Within PBE0-D3(BJ)/SMD//B3LYP-D4, Si-N bond breaking by F⁻ (aqueous, SiO_xN_y cluster model Si(OSiH3)(NH2)2-NHSiH3) (3 additional explicit water molecules, 1 M etchant, associative mechanism) (remark: this method missed its lab check; in ωB97M-V/SMD it lies below a neighboring minimum, so is no barrier from that side) is found to have a Gibbs free energy of the second transition state (H transfer) relative to the separated reactants at 25 °C of 63.8 kJ mol⁻¹.
(Gd, Nb):HfO2, antipolar orthorhombic Pbca, Gd/(all cations) = 12.5%, Nb/(all cations) = 12.5% (zero pressure, one Hf24Gd4Nb4O64 SQS) was studied in r2SCAN+rVV10, where its effective coordination number of gadolinium equals 6.8, its mean bond length of gadolinium atoms equals 2.283 Å, its effective coordination number of hafnium equals 6.8, its mean bond length of hafnium atoms equals 2.137 Å, its effective coordination number of niobium equals 6.5 and its mean bond length of niobium atoms equals 2.047 Å.
Within B2GP-PLYP-D3(BJ)//ωB97X-D3(BJ), gas-phase MoO2Cl(OH) fragmenting into MoOCl(OH) and atomic oxygen (remark: not checked against measurements) is found to have a dissociation energy at 0 K of 6.57 eV.
NF3 over fluorinated rutile TiO2(110) bearing F at 5.2 nm⁻² in terminal and 5.2 nm⁻² in bridging sites (0.87 intact molecules per nm²) was studied in r2SCAN+rVV10 (remark: the surface is metastable, as it has a lower form), where its net Bader charge of the adsorbate equals 0.00 e and its adsorption-induced vacuum level shift equals -0.12 eV.
Within PBEsol, Ni diffusion along the Σ3 (111)[1-10] symmetric tilt grain boundary in fcc Al (remark: the same calculation in r2SCAN missed its lab check) is found to have an energy of substitutional Ni above the most favourable Ni configuration there of 0.00 eV, a relative energy of the substitutional Ni–vacancy pair on Al sites, referenced to the most stable Ni state there of 0.66 eV and a relative energy of the Ni interstitial or interstitialcy, referenced to the most stable Ni state there of 0.77 eV.
the sublimation 1/2 Zr2(NMe2)6I2(s) → ZrC6H18IN3(g) (molecular solid, P-1, 2 f.u. per primitive cell) was studied in r2SCAN-D4//rev-vdW-DF2 (remark: the same calculation in rev-vdW-DF2 missed its lab check on differences between like compounds), where its electronic energy change on sublimation (no vibrational terms) equals 114.2 kJ mol⁻¹ and its estimated sublimation enthalpy ΔH_sub at 298 K (static ΔE_sub − 2RT) equals 109.2 kJ mol⁻¹.
Within ωB97X-D3(BJ), gaseous SBr2 (name: sulfur dibromide) is found to have a ZPVE of 0.064 eV.
Within ωB97X-D3(BJ), an intermediate in the gas-phase ligand metathesis ScBr3 + Al(CH3)2Cl → ScBr2Cl + Al(CH3)2Br (singlet, both breaking and forming bonds present) is found to have a scandium–bromine distance for the bond that the reaction cleaves of 2.56 Å, a Mayer bond order (MBO) of the Sc–Br bond cleaved during the reaction of 0.70, an aluminum–chlorine distance for the bond that the reaction cleaves of 2.32 Å, a Mayer bond order (MBO) of the Al–Cl bond cleaved during the reaction of 0.56, a distance between the Sc and Cl atoms that become bonded in the reaction of 2.42 Å and a MBO of the Sc–Cl bond that forms in the reaction of 0.67.
the gas-phase reaction SiHF3 → SiF2 + HF was studied in RPBE//PBE0-D3(BJ) (remark: the same calculation in ωB97M-V missed its lab check on main-group barriers), where its ΔH‡(298 K), single step equals 314.5 kJ mol⁻¹.
(benzene)(1,3-cyclohexadiene)ruthenium adsorbed on bare α-MoO3(010) (0.77 intact molecules per nm²) was studied in r2SCAN+rVV10 (remark: the program warned about an electronic state; the gap nearly closes, so it's sensitive to the cell and method), where its deformation energy of the surface equals 0.26 eV, its adsorbate preparation energy equals 0.54 eV, its adsorbate-slab interaction energy, excluding deformation energies equals -2.14 eV and its change in nonlocal dispersion energy on adsorption equals -0.50 eV.
The band of the wag of NH2 bonded to Al (mixed with the torsion of NH2 bonded to Al; motion of the slab's own bonds; the 3rd highest in wavenumber of 3 such; 6 modes per cell) on AlN(0001) surface with 75% of the surface Al sites terminated by NH2 and 25% by NH3 (A_cell = 1.0 nm²) was studied in r2SCAN+rVV10 (remark: the slab has an unscreened polarization field), where its harmonic wavenumber of the lowest mode in the band equals 560 cm⁻¹ and its highest harmonic frequency in the band equals 630 cm⁻¹.
Diffusion of the Fe(La)-V(La) complex in hexagonal La2O3 (path: the lowest for long-range travel within one plane, charge -3) was studied in r2SCAN (remark: a rival form or path lies close; the supercell may bias an open shell's anisotropy; it may have changed its form; not checked against measurements), where its hopping barrier for (001) biaxial strain of +2% equals 1.491 eV.
CCC on Mo(111) was studied in rev-vdW-DF2 (remark: some starts fell apart, so it may be short-lived), where its shortest C-Mo distance (adsorbate C, surface Mo) equals 1.97 Å and its maximum C-C bond length within the adsorbate equals 1.41 Å.
A surface O atom (bonded to 3 Hf, and to Mo of the adsorbate; 0.4 Å below the adsorbate-free surface's top heavy atom) beside reacted MoF6 (split into F5Mo (on Hf and O) and F (on Hf)) on pristine (-111) facet of m-HfO2 (surface concentration Γ = 0.76 nm⁻²) was studied in r2SCAN+rVV10 (remark: other products may be lower), where its bond length d(O-Hf) equals 2.30 Å and its interatomic distance of the O-Mo bond (substrate to adsorbate) equals 2.25 Å.
Within RPBE, a 5-atom Ni cluster on TiN(111) terminated by a complete O layer at the positions of the next N layer (most favorable adsorption geometry found, cluster unreacted with the surface) (remark: the same calculation in r2SCAN+rVV10 missed its lab check; rests on an intact structure that is metastable against reacting with the surface; an idealized termination) is found to have a splitting energy into 3-atom + 2-atom adsorbed clusters of 2.28 eV.
a shorted capacitor of tetragonal (P42/nmc) ZrO2 (100) between Si-ended CoSi2(001) electrodes (8 cation planes thick, clamped to the polar phase's lattice, pseudocubic indices, fourfold axis in the plane along the polar phase's long axis, fluorite-type CoSi2 strained to fit the film, abrupt single-domain model) was studied in LDA on r2SCAN+rVV10 geometries (remark: not checked against measurements; the film's middle turned polar), where its abs(E_z) in the film equals 0.1 MV/cm.
Within r2SCAN+rVV10//rev-vdW-DF2, an acac overlayer on the (111) face of rhodium (1.57 nm² cell, acac: acetylacetonate) (remark: not checked against measurements; the slab's lower magnetic state isn't used) is found to have an average formation energy per adsorbate at a coverage of 0.6 nm⁻², relative to gas-phase CH4, H2O and H2 of 4.38 eV, an average formation energy per adsorbate at a coverage of 1.3 nm⁻², relative to gas-phase CH4, H2O and H2 of 4.36 eV, an average formation energy per adsorbate at a coverage of 1.9 nm⁻², relative to gas-phase CH4, H2O and H2 of 4.40 eV, an average formation energy per adsorbate at a coverage of 2.5 nm⁻², relative to gas-phase CH4, H2O and H2 of 4.51 eV, an average formation energy per adsorbate at a coverage of 3.2 nm⁻², relative to gas-phase CH4, H2O and H2 of 4.78 eV and an average formation energy per adsorbate at a coverage of 4.5 nm⁻², relative to gas-phase CH4, H2O and H2 of 5.43 eV.
The point defect Mo(i) in cubic SrTiO3 was studied in G0W0 from r2SCAN + r2SCAN relaxation energies (remark: a lower state may be missing; less sure for a partly filled d or f shell; an unsure finite-size correction; the host's gap is unsure; not converged with the cell's size; not checked against measurements), where its ε(6+/5+) − E_v equals 1.50 eV.
Within r2SCAN + transition-state theory, oxygen vacancy in amorphous In–Ga–Zn–O (In:Ga:Zn = 3:1:1) (number of atoms: 168, sample index: 6) (remark: a learned potential made the glass; not checked against measurements; the highest saddle's energy is only estimated) is found to have a log10 D (cm²/s) at 300 °C, E_F at the CBM, with trapping in charge state 0 of -13.0 and a log10 D (cm²/s) at 400 °C, E_F at the CBM, with trapping in charge state 0 of -11.3.
the neon–lanthanum neutral-atom pair in isolation (lowest state found, impact parameter b = 0, vs. E_cm) was studied in scalar-relativistic ωB97M-V (remark: not checked against measurements), where its closest-approach distance at 1 eV equals 2.177 Å, its closest-approach distance at 3 eV equals 1.888 Å, its closest-approach distance at 10 eV equals 1.576 Å, its closest-approach distance at 30 eV equals 1.272 Å, its closest-approach distance at 100 eV equals 0.971 Å and its closest-approach distance at 300 eV equals 0.745 Å.
gaseous HfBr(NMe2)2 (name: bromobis(dimethylamido)hafnium) was studied in r2SCAN-D4//ωB97X-D3(BJ) (remark: not checked against measurements), where its VIE equals 6.20 eV, its adiabatic ionisation energy equals 5.97 eV, its vertical electron affinity equals 0.27 eV, its adiabatic EA equals 0.33 eV and its anion vertical electron detachment energy (VEDE) equals 0.49 eV.
Within RPBE ΔSCF on r2SCAN+rVV10 geometries, a surface Co atom (bonded to 9 Co, and to Si and Cl of the adsorbate; 0.1 Å above the adsorbate-free surface's top heavy atom) beside reacted SiHCl3 (split into Cl2Si (on Co), H (on Co) and Cl (on Co)) on clean Co(0001) (surface concentration Γ = 1.19 nm⁻²) (remark: its lab check passed, but had no case like this; its calibration, in a metal, may not carry over; other products may be lower; about the mean of a spin-split line) is found to have a Co 2p3/2 binding energy (referenced to the Fermi level, calibrated to one measured line) of 778.13 eV.
SiHI2(ads) → SiHI(ads) + I(ads) on Si-terminated tetragonal WSi2(112) was studied in r2SCAN+rVV10//rev-vdW-DF2 (remark: not checked against measurements), where its reaction energy at infinite separation of the adsorbed species equals -0.66 eV.
Within LDA, wurtzite AlN doped with 8.33% Sc on the cation sites (film orientation (0001), -3% biaxial strain, Al44Sc4N48 simulation cell, one quasi-random structure) (remark: not checked against measurements) is found to have a static relative permittivity ε_r normal to c at constant strain of 8.19 and a clamped static relative permittivity along the c axis of 9.60.
Within ωB97X-D3(BJ), gaseous SeCl(OMe)⁻ (doublet, anion of: chloro(methoxo)selenium) is found to have a Hirshfeld partial charge on selenium of -0.07 e, a Hirshfeld partial charge on chlorine of -0.62 e, a Hirshfeld charge on the methoxy ligand of -0.30 e, a Hirshfeld spin density on Se of 0.77, a Hirshfeld spin density on Cl of 0.08 and an integrated spin density on the MeO moiety (Hirshfeld partitioning) of 0.15.
Within B2GP-PLYP-D3(BJ)//ωB97X-D3(BJ), gaseous HfI(NMe2)3 (name: tris(dimethylamido)iodohafnium) (remark: not checked against measurements; the ion is at best metastable; a dipole-bound anion wouldn't show in this basis) is found to have an adiabatic EA of -0.33 eV.
Within PBEsol, Ir2 cluster adsorbed on monolayer MoTe2 (adsorption only, no surface reaction) (remark: the same calculation in r2SCAN+rVV10 missed its lab check; rests on an intact structure that is metastable against reacting with the surface) is found to have an energy of the heaped or upright form less the flat-lying form of 0.68 eV.
Within rev-vdW-DF2, the reaction 1/2 IrAl(s) + AlH(CH3)2(g) → 1/2 IrAl3(s) + 1/4 C(s) + 7/4 CH4(g) (remark: this method missed its lab check, putting depositions too far uphill) is found to have an electronic energy of reaction of -1.92 eV, a Gibbs free energy change at 200 °C for gaseous reactants and products each at 1 bar of -1.93 eV, a Gibbs free energy change at 300 °C for gaseous reactants and products each at 1 bar of -1.95 eV and a Gibbs free energy change at 400 °C for gaseous reactants and products each at 1 bar of -1.97 eV.
gaseous W(PF3) (name: (trifluorophosphine)tungsten) was studied in r2SCAN-D4//ωB97X-D3(BJ) (remark: the singlet is spin-contaminated, so the true gap may differ much; a ground state's spin is unsure), where its electronic energy of the singlet state with respect to the quintet state equals 0.45 eV.
The reaction Hf(HCOO)* + 3 F* → HfF3(HCOO)(g) at the added Hf atom (originally bonded to 6 F) on HfF4(100) with a single extra HfF4 formula unit (A = 1.52 nm² per surface cell) was studied in ωB97M-V//r2SCAN+rVV10 (remark: not checked against measurements), where its energy to desorb the etch product equals 2.91 eV.
the gas-phase dissociation nPrSH → CH3CH2CHSH + H (parent molecule: 1-propanethiol) was studied in PBE0-D3(BJ)//ωB97X-D3(BJ) (remark: not checked against measurements), where its dissociation energy at 0 K equals 3.80 eV.
Within r2SCAN+rVV10, adsorbed SiHCl3 on unpassivated Si(100) with a p(2×2) buckled-dimer reconstruction (0.85 intact molecules per nm²) (remark: this method missed its lab check; at best metastable, as a reacted form is lower in r2SCAN+rVV10) is found to have a binding energy to the surface (negative if bound) of -0.42 eV.